W12Si23Bi4As (P4/nmm) by DFT (r2SCAN) => magnetic moment per atom 0.00 μB per atom
LiNbN2 (Pnma) by DFT (r2SCAN) => magnetic moment per atom 0.00 μB per atom
TaTe5 (tantalum telluride) (Cmcm) by vdW-DF-cx => magnetic moment per atom 0.00 μB per atom
HoScRu2B4 (holmium scandium ruthenium boride) (Pmn2_1) by DFT (r2SCAN) (remark: 4f moments left out) => magnetic moment per atom 0.00 μB per atom
OsGeSi (P4mm) by DFT-PBEsol => magnetic moment per atom 0.00 μB per atom
PbP (lead phosphide) (Fm-3m) by DFT (r2SCAN) => magnetic moment per atom 0.00 μB per atom
ZnZrN2 (zinc zirconium nitride) (Pmc2_1) by DFT (r2SCAN) => magnetic moment per atom 0.00 μB per atom
Ge2Ta2O9 (R-3c) by DFT (r2SCAN) => magnetic moment per atom 0.00 μB per atom